{"formula": "Ag2S2SeSn (100) surface", "sg": "Cmc2_1", "case": "12.2 Å film", "xc": "HSE06", "E_surf [J/m2]": 0.12}
{"formula": "BiMg2Pd (110) surface", "sg": "P4/mmm", "case": "4.6 Å film", "xc": "LDA", "work function Φ [eV]": 4.11}
{"formula": "Li2N2U", "sg": "P-3m1", "case": "neutral Li_U defect, 30-atom cell", "xc": "AM05+SOC", "density of states within about 0.4 eV of the Fermi energy [states/eV per atom]": 0.622, "total spin magnetic moment of the cell [μB]": 4.049, "maximum atom-resolved spin moment [μB]": 1.234, "largest single-atom μ_orb (magnitude) [μB]": 1.420}
{"formula": "AsO6SbSr (11-20) surface", "sg": "P312", "case": "7.7 Å film", "xc": "HSE06", "average distance from each atom to its closest neighbor [angstrom]": 1.876, "slab thickness between the outermost nuclei [angstrom]": 7.125, "minimum distance between any two atoms [angstrom]": 1.645}